[hybrid DFT (HSE06)] zinc-blende magnesium selenide [F-43m], point defect Hf_Mg, 1 of 27 replaced: M_tot per cell = 2 Bohr magnetons, largest single-site spin moment (m_max) = 0.997 Bohr magnetons
[DFT-LDA] hafnium germanate [C2/c], point defect In_Hf, 1 of 4 replaced: M_tot per cell = 0.996 Bohr magnetons, largest single-site spin moment (m_max) = 0.086 Bohr magnetons
[PET-OMat-S (machine-learned potential)] Y3NiCu2Al3 [P-62m], (10-10) surface, 6.0 Å film: surface energy per unit area = 1.24 J/m^2
[DFT (PBEsol)] rock-salt indium phosphide [Fm-3m], point defect Fe_In, 12.5% Fe doping: N(E) within ~0.4 eV of E_F = 0.667 states/eV per atom, spin polarization near the Fermi level = -17.73 %, M_tot per cell = 1.497 Bohr magnetons, largest single-site spin moment (m_max) = 1.305 Bohr magnetons
[vdW-DF-cx] (11-20)-oriented BaZrP2 surface [R-3m], d_slab = 7.8 Å (remark: doubtful: it includes the strain energy of another functional's geometry): surface energy per unit area = 1.02 J/m^2
[MACE-MPA-0 (machine-learned potential)] Ac4Cu3AgO4SeS3 [Cm]: highest Gamma-point phonon wavenumber of the calculated cell = 475.7 cm⁻¹, ΔE_mix vs. I4mm Ac4Cu4O4SeS3 and I4mm Ac4Ag4O4SeS3 = 7.107 meV/atom
[hybrid DFT (HSE06)] Ti2MoPd [Fm-3m], neutral Mo-on-Pd antisite, 32-atom cell: N(E) within ~0.4 eV of E_F = 0.519 states/eV per atom
[DFT (PBEsol)] Si3C2Ge [P1], point defect Al_Si (site 1 of 6), 1 of 12 replaced: N(E) within ~0.4 eV of E_F = 0.113 states/eV per atom
[DFT (r2SCAN)] K2AsHF6 [P1]: calculated largest spacing between adjacent energy levels near the Fermi level = 5.468 eV, calculated E_LUMO − E_HOMO = 5.468 eV
[DFT (r2SCAN)] VTi3C3N [R3m], point defect O_N, 1 of 4 replaced: a-axis lattice constant = 3.017 Å, unit-cell parameter c = 29.42 Å, average of the 6 shortest interatomic distances from the doping site = 2.202 Å, change in average atomic volume = 0.284 %
[HSE06+D3(BJ)] TaMoS3Se [P3m1], neutral point defect V_S (site 6 of 6), 36-site supercell, all Δμ = 0 relative to the elemental phases (remark: doubtful: it includes the strain energy of another functional's geometry): ΔE_f = 3.28 eV
[MS-PBEl] Y4PdCu2Zn, (11-20) film, ≈7-Å-thick layer, film plane {110} in the underlying cubic frame, outermost Cu exchanged for Au: N(E) within ~0.2 eV of E_F = 0.818 states/eV per atom
[hybrid DFT (HSE06)] MgZrSc5Sn [Amm2]: calculated energy band gap = 0.00 eV
[DFT-LDA] TiV2Ir [P42/mmc], neutral V-on-Ir antisite, 32-atom cell: N(E) within ~0.4 eV of E_F = 0.933 states/eV per atom
[hybrid DFT (HSE06)] Au6Ag5Cu [Immm]: calculated energy band gap = 0.00 eV
[DFT (r2SCAN)] ZrInTe [I4/mmm], (100) surface, 6.0 Å film: electron work function = 4.17 eV
[DFT (PBEsol)] La3In2Ge [P-3m1], (10-10) surface, 14.0 Å film: electron work function = 3.13 eV
[r2SCAN+rVV10] IrNiCu2Ag3 [Cm] (remark: doubtful: it includes the strain energy of another functional's geometry): ΔE_mix vs. Cm IrNiCu5 and Cm IrNiAg5 = 70.21 meV/atom
[hybrid DFT (HSE06)] TiIrGe [P-6m2]: N(E) within ~0.4 eV of E_F = 0.479 states/eV per atom
[r2SCAN+SOC] (001)-oriented scandium digermanide surface [Cmcm], d_slab = 5.7 Å: electron work function = 3.93 eV
[r2SCAN+rVV10] Sr2FeNiO6 [Fm-3m]: N(E) within ~0.4 eV of E_F = 0.479 states/eV per atom, largest single-site spin moment (m_max) = 2.905 Bohr magnetons
[DFT (r2SCAN)] Ca6AuAg [I4/mmm], neutral point defect V_Ca (13-fold site), 32-site supercell, all Δμ = 0 relative to the elemental phases: ΔE_f = 1.41 eV
[revTPSS] ScHf2Pt2 [P4/mbm], neutral point defect V_Pt, 30-site supercell, all Δμ = 0 relative to the elemental phases (remark: doubtful: it includes the strain energy of another functional's geometry): ΔE_f = 3.57 eV
[HSE12s] IrRh2Ni2Al5 [R3m], (11-20) surface, 4.2 Å film: N(E) within ~0.2 eV of E_F = 0.388 states/eV per atom
[HSEsol] Pd5CuIn2 [Pbam], Ag substituting for Cu, 1 in 4: N(E) within ~0.4 eV of E_F = 0.235 states/eV per atom
[DFT (r2SCAN)] AgBSe2, (110) film, thickness: approx. 8 Å, indexing: ordered cell, substitution: S for outermost Se: ionisation energy = 5.66 eV
[DFT (PBEsol)] Hf5NbRu4 [P4/mmm] (remark: without LO-TO splitting): highest phonon wavenumber at q = 0 (without LO–TO splitting) = 216 cm⁻¹
[DFT (r2SCAN)] W4Mo3 [R3m]: a-axis lattice constant = 4.472 Å, unit-cell parameter c = 19.15 Å
[HISS+SOC] SnWMoS6 [Cm], sheet, 1-layer slab: calculated energy band gap = 1.12 eV
[SevenNet-0 (machine-learned potential)] Ni5Si [P-62m] (remark: without LO-TO splitting): highest phonon wavenumber at q = 0 (without LO–TO splitting) = 314 cm⁻¹
[MS-B86bl] Mn3Sn2Se2 [R-3m]: N(E) within ~0.4 eV of E_F = 0.489 states/eV per atom, spin polarization near the Fermi level = -6.75 %, largest single-site spin moment (m_max) = 2.017 Bohr magnetons
[GAM] VSnO4 [I41md], (110) surface, 9.2 Å film: electron work function = 5.39 eV